Simulation summary

formula; system; theory; lowest Wiberg bond order from Sn to the ligand's ring N; highest Wiberg bond order from Sn to the ligand's ring N; Sn–hydroxido Wiberg BO
aqueous [Sn(CH2N5)(CH3N5)(OH)]; "distorted trigonal pyramidal, singlet, ligand bound by 2 ring N, protonated at ring N; ligand, in any protonation state: 5-aminotetrazolate"; ωB97M-V/SMD//B3LYP-D4 with no outer waters; 0.41; 0.49; 0.61